Computed values

| compound | symmetry | case | functional | remark | result |
|---|---|---|---|---|---|
| low-density non-crystalline InGaZnO4 (mass density 5.53 g/cm³) | - | Zn atom (neighbours O at 1.93, 1.94 and 2.07 Å; H at 1.76 Å; nearest metal In at 2.84 Å; 1.76 Å from the defect) at interstitial H (charge -1; as H on metal; nearest metals Zn at 1.8 Å, In at 1.9 Å, Zn at 2.5 Å, Ga at 2.8 Å and In at 3.1 Å) | LAK ΔSCF on r²SCAN geometries | not checked against measurements; a learned potential made the glass; usually not the lowest form at this charge; without the cell's charged background, about 0.2 eV higher per unit of positive charge | zinc 2p core-level binding energy minus its mean value in the film without defects -0.21 eV |
| amorphous InGaZnO4 with an amorphous Al2O3 overlayer | - | Zn atom (bonded to 4 O at 1.90 to 2.12 Å; 3.5 Å into the amorphous InGaZnO4 from the interface) in a stack | HSE06 ΔSCF | atoms' shifts narrowly missed their lab check; one small model of the interface | core-level shift (CLS) of Zn 2p from its mean binding energy at interior sites of the amorphous InGaZnO4 -0.32 eV |
| amorphous In-Zn oxide (In:Zn = 1:5) | - | Zn atom (with a share of the trapped electrons; neighbours O at 1.96, 2.01 and 2.06 Å; nearest metal Zn at 2.48 Å; 3.6 Å from the defect) at interstitial H (charge -1; as a hydroxyl; nearest metals Zn at 2.4 Å, Zn at 2.5 Å, In at 2.6 Å, Zn at 2.7 Å and In at 2.9 Å) | r²SCAN ΔSCF | not checked against measurements; a learned potential made the glass; it may ionize in a larger cell; metals trap two of the electrons, and in HSE06 such forms are almost never as stable as charge +1; without the cell's charged background, about 0.2 eV higher per unit of positive charge | zinc 2p core-level binding energy minus its mean value in the film without defects -0.25 eV |
| amorphous In-Ga-Zn oxide (In:Ga:Zn = 2:1:2) | - | Zn atom (neighbours O at 1.88, 1.92, 2.07 and 2.17 Å; nearest metal In at 2.89 Å), defect-free, quenched sample 1 | r²SCAN ΔSCF | not checked against measurements; a learned potential made the glass | zinc 2p core-level binding energy minus its mean value in the film without defects -0.05 eV |
| amorphous indium zinc oxide with an atomic In:Zn ratio of 1:2 | - | Zn atom (with a share of the trapped electrons; neighbours O at 1.92, 1.96 and 2.02 Å; nearest metal In at 2.67 Å; 1.98 Å from the defect) at an O vacancy (charge 0; the missing O was bonded to 2 In and 2 Zn; nearest metals In at 2.0 Å, Zn at 2.0 Å, Zn at 2.1 Å, In at 2.4 Å and Zn at 3.4 Å) | r²SCAN ΔSCF | not checked against measurements; a learned potential made the glass; it may ionize in a larger cell | zinc 2p core-level binding energy minus its mean value in the film without defects -0.02 eV |
| amorphous indium zinc oxide with an atomic In:Zn ratio of 1:1 | - | Zn atom (with a share of the trapped electrons; neighbours O at 1.96, 2.07 and 2.09 Å; nearest metal In at 2.61 Å; 3.09 Å from the defect) at interstitial H (charge -1; as a hydroxyl; nearest metals In at 2.7 Å, In at 2.7 Å, In at 2.9 Å, In at 3.1 Å and Zn at 3.1 Å) | LAK ΔSCF on r²SCAN geometries | not checked against measurements; a learned potential made the glass; it may ionize in a larger cell; metals trap two of the electrons, and in HSE06 such forms are almost never as stable as charge +1; includes a lasting rearrangement of the glass; without the cell's charged background, about 0.2 eV higher per unit of positive charge | zinc 2p core-level binding energy minus its mean value in the film without defects 0.09 eV |
| amorphous mixed oxide of indium, gallium and zinc in the atomic proportions 2:1:3 | - | Zn atom (neighbours O at 1.90, 1.96, 1.99 and 2.02 Å; nearest metal Zn at 2.83 Å), defect-free, quenched sample 2 | r²SCAN ΔSCF | not checked against measurements; a learned potential made the glass | zinc 2p core-level binding energy minus its mean value in the film without defects 0.06 eV |
| wurtzite ZnO | P63mc, hexagonal | F–vacancy complex (F_O–V_Zn), charge -1, atom: Zn with 3 O at 1.93 to 1.95 Å and 1 F at 2.04 Å, 2.0 Å from the defect | PBEsol ΔSCF on r²SCAN geometries | such values missed their lab check, which had only other elements | Zn 2p BE shift vs. pristine crystal 0.13 eV |
| amorphous In-Ga-Zn oxide (In:Ga:Zn = 1:3:6) | - | Zn atom (neighbours O at 1.87, 1.96 and 1.98 Å; H at 1.77 Å; nearest metal Zn at 2.91 Å; 1.72 Å from the defect) at an O vacancy holding one H (charge +1; as H on metal; the missing O was bonded to 1 Ga and 3 Zn; nearest metals Zn at 1.7 Å, Zn at 1.9 Å, Zn at 2.2 Å, Ga at 2.9 Å and Zn at 2.9 Å) | r²SCAN ΔSCF | not checked against measurements; a learned potential made the glass; without the cell's charged background, about 0.2 eV higher per unit of positive charge | zinc 2p core-level binding energy minus its mean value in the film without defects 0.14 eV |
| amorphous mixed oxide of indium, gallium and zinc in the atomic proportions 3:1:1 | - | Zn atom (neighbours O at 1.91, 1.97, 1.99 and 2.03 Å; nearest metal Ga at 2.89 Å), defect-free, quenched sample 1 | HSE06 ΔSCF on r²SCAN geometries | not checked against measurements; a learned potential made the glass | zinc 2p core-level binding energy minus its mean value in the film without defects -0.16 eV |
| amorphous indium zinc oxide with an atomic In:Zn ratio of 1:3 | - | Zn atom (neighbours O at 1.96, 2.01 and 2.03 Å; H at 1.67 Å; nearest metal Zn at 2.83 Å; 1.67 Å from the defect) at an O vacancy holding one H (charge +1; as H on metal; the missing O was bonded to 1 In and 3 Zn; nearest metals Zn at 1.9 Å, Zn at 1.9 Å, Zn at 2.5 Å, In at 2.7 Å and In at 3.3 Å) | HSE06 ΔSCF on r²SCAN geometries | not checked against measurements; a learned potential made the glass; the structure isn't a minimum in HSE06; without the cell's charged background, about 0.2 eV higher per unit of positive charge | zinc 2p core-level binding energy minus its mean value in the film without defects 0.45 eV |
| amorphous In-Ga-Zn oxide (In:Ga:Zn = 2:2:1) | - | Zn atom (neighbours O at 1.94, 1.97, 2.00 and 2.00 Å; nearest metal Ga at 3.05 Å; 2.59 Å from the defect) at interstitial H (charge +1; as a hydroxyl; nearest metals Zn at 2.4 Å, In at 2.4 Å, Zn at 2.6 Å, Ga at 2.7 Å and Zn at 2.9 Å) | LAK ΔSCF on r²SCAN geometries | not checked against measurements; a learned potential made the glass; without the cell's charged background, about 0.2 eV higher per unit of positive charge | zinc 2p core-level binding energy minus its mean value in the film without defects 0.28 eV |
| amorphous mixed oxide of indium, gallium and zinc in the atomic proportions 4:2:3 | - | Zn atom (neighbours O at 1.85, 1.90 and 1.95 Å; nearest metal Zn at 3.03 Å; 2.69 Å from the defect) at an O vacancy (charge +2; the missing O was bonded to 2 In, 1 Ga and 1 Zn; nearest metals Ga at 2.1 Å, In at 2.4 Å, In at 2.5 Å, Zn at 2.7 Å and In at 3.0 Å) | HSE06 ΔSCF on r²SCAN geometries | not checked against measurements; a learned potential made the glass; without the cell's charged background, about 0.2 eV higher per unit of positive charge | zinc 2p core-level binding energy minus its mean value in the film without defects 0.52 eV |
| amorphous mixed oxide of indium, gallium and zinc in the atomic proportions 1:1:4 | - | Zn atom (neighbours O at 1.91, 1.91 and 1.99 Å; nearest metal Zn at 2.91 Å; 3.92 Å from the defect) at an O vacancy (charge +2; the missing O was bonded to 2 In, 1 Ga and 1 Zn; nearest metals In at 1.9 Å, Zn at 2.0 Å, Ga at 2.4 Å, In at 2.6 Å and Zn at 3.2 Å) | HSE06 ΔSCF on r²SCAN geometries | not checked against measurements; a learned potential made the glass; without the cell's charged background, about 0.2 eV higher per unit of positive charge | zinc 2p core-level binding energy minus its mean value in the film without defects 0.79 eV |
| amorphous In3GaZn2O8 with an amorphous Al2O3 overlayer | - | Zn atom (bonded to 4 O at 1.93 to 2.03 Å; 2.4 Å from the defect's centre; 1.9 Å into the amorphous In3GaZn2O8 from the interface) at an O vacancy with added 2 H (charge +4; 2.0 Å into the amorphous In3GaZn2O8 from the interface) in a stack | HSE06 ΔSCF | atoms' shifts narrowly missed their lab check; one small model of the interface; includes a wider rearrangement of the stack; the passivant doesn't stay bonded at the defect | E_B − ⟨E_B⟩ for Zn 2p (average taken inside the amorphous In3GaZn2O8 without the defect) 1.32 eV |
| amorphous In-Ga-Zn oxide (In:Ga:Zn = 1:1:2) | - | metal with a share of the trapped electrons at interstitial H (charge -1; with two electrons trapped on metals) | r²SCAN ΔSCF | not checked against measurements; a learned potential made the glass; without the cell's charged background, about 0.2 eV higher per unit of positive charge; some sites may ionize in a larger cell; some sites include a lasting rearrangement of the glass; most sites are probably less stable than at charge +1 | site-averaged Zn 2p CLS (8 Zn sites, site BE minus mean Zn BE in the defect-free film) 0.06 eV; Zn 2p BE shift vs. the defect-free film's Zn mean (lowest of 8 Zn sites) -0.24 eV; ΔBE(Zn 2p) relative to the Zn mean in the defect-free film (max of 8 Zn sites) 0.31 eV |